Calculated properties

* gaseous SiClI, name: chloroiodosilylene: G0W0@ωB97X-D3(BJ)//ωB97X-D3(BJ) binding energy of occupied level 1 counted down from the HOMO, degenerate levels counted once 9.5 eV, binding energy of occupied level 2 counted down from the HOMO, degenerate levels counted once 10.1 eV, binding energy of occupied level 3 counted down from the HOMO, degenerate levels counted once 10.4 eV, binding energy of occupied level 4 counted down from the HOMO, degenerate levels counted once 12.7 eV, binding energy of occupied level 5 counted down from the HOMO, degenerate levels counted once 12.8 eV, binding energy of occupied level 6 counted down from the HOMO, degenerate levels counted once 13.1 eV